Simulation summary

Crystal  Symmetry  System  Method  Remark  Result
BaRu$_2$SnO$_6$  P4/mmm  -  SevenNet-0 (machine-learned potential)  -  elastic stiffness constant C$_{11}$ 176.8 GPa; elastic stiffness constant C$_{12}$ 185.6 GPa; elastic stiffness constant C$_{13}$ 136.8 GPa; elastic stiffness constant C$_{33}$ 212.1 GPa; elastic stiffness constant C$_{44}$ 60.15 GPa
RuCo$_2$NiGe$_2$  P3m1  -  r2SCAN  doubtful  elastic stiffness constant C$_{11}$ 235.3 GPa; elastic stiffness constant C$_{12}$ 167.2 GPa; elastic stiffness constant C$_{13}$ 95.72 GPa; elastic stiffness constant C$_{33}$ 333.1 GPa; elastic stiffness constant C$_{44}$ 38.80 GPa; orbital moment of the most magnetic element 0.044 Bohr magnetons
CoCuSn$_6$  R$\bar{3}$  -  SevenNet-0 (machine-learned potential)  -  elastic stiffness constant C$_{11}$ 73.08 GPa; elastic stiffness constant C$_{12}$ 57.66 GPa; elastic stiffness constant C$_{13}$ 51.32 GPa; elastic stiffness constant C$_{33}$ 73.99 GPa; elastic stiffness constant C$_{44}$ 1.33 GPa
MoGa6  Fm-3m  -  PBEsol  doubtful: the cell is unstable against strain in DFT  elastic stiffness constant C$_{11}$ 134.9 GPa; elastic stiffness constant C$_{12}$ 76.24 GPa; elastic stiffness constant C$_{44}$ -15.97 GPa
HfRuBr$_6$  P$\bar{3}$1m  constrained to the HfRuI$_6$ lattice  rev-vdW-DF2  -  elastic stiffness constant C$_{11}$ 0.74 GPa; elastic stiffness constant C$_{12}$ -1.28 GPa; elastic stiffness constant C$_{13}$ -2.02 GPa; elastic stiffness constant C$_{33}$ 42.21 GPa; elastic stiffness constant C$_{44}$ 1.77 GPa
BePb$_4$S$_5$  R$\bar{3}$m  -  MACE-MPA-0 (machine-learned potential)  -  elastic stiffness constant C$_{11}$ -368.1 GPa; elastic stiffness constant C$_{12}$ 482.9 GPa; elastic stiffness constant C$_{13}$ 49.30 GPa; elastic stiffness constant C$_{33}$ 94.38 GPa; elastic stiffness constant C$_{44}$ -58.23 GPa
CsTl$_2$NbSe$_4$  I$\bar{4}$2m  -  PET-OMAD-S (machine-learned potential)  -  elastic stiffness constant C$_{11}$ 50.61 GPa; elastic stiffness constant C$_{12}$ 8.62 GPa; elastic stiffness constant C$_{13}$ 5.79 GPa; elastic stiffness constant C$_{33}$ 30.20 GPa; elastic stiffness constant C$_{44}$ 2.22 GPa
LaP$_2$  Fm$\bar{3}$m  -  HSE06  doubtful: the cell is unstable against strain in DFT  elastic stiffness constant C$_{11}$ -41.64 GPa; elastic stiffness constant C$_{12}$ 107.1 GPa; elastic stiffness constant C$_{44}$ 21.80 GPa
ScAl$_6$BP$_8$  P3m1  -  SevenNet-l3i5 (machine-learned potential)  -  elastic stiffness constant C$_{11}$ 109.4 GPa; elastic stiffness constant C$_{12}$ 68.89 GPa; elastic stiffness constant C$_{13}$ 53.58 GPa; elastic stiffness constant C$_{33}$ 177.7 GPa; elastic stiffness constant C$_{44}$ -3.92 GPa
Pt$_3$Ga$_2$  P$\bar{3}$m1  -  PET-MAD-S 1.6 (machine-learned potential)  doubtful: this method may have relaxed the cell to another structure than the given one  elastic stiffness constant C$_{11}$ 199.6 GPa; elastic stiffness constant C$_{12}$ 140.6 GPa; elastic stiffness constant C$_{13}$ 116.0 GPa; elastic stiffness constant C$_{33}$ 245.9 GPa; elastic stiffness constant C$_{44}$ -13.79 GPa
Zn7Al  Fm-3m  -  PET-OMAD-S (machine-learned potential)  -  elastic stiffness constant C$_{11}$ 159.0 GPa; elastic stiffness constant C$_{12}$ 85.86 GPa; elastic stiffness constant C$_{44}$ -3.07 GPa
LaLuGeN₂O₂  P3m1, trigonal  -  PBEsol  doubtful: the cell is unstable against strain in DFT  elastic stiffness constant C$_{11}$ 151.9 GPa; elastic stiffness constant C$_{12}$ 81.46 GPa; elastic stiffness constant C$_{13}$ 79.15 GPa; elastic stiffness constant C$_{33}$ 232.3 GPa; elastic stiffness constant C$_{44}$ -10.27 GPa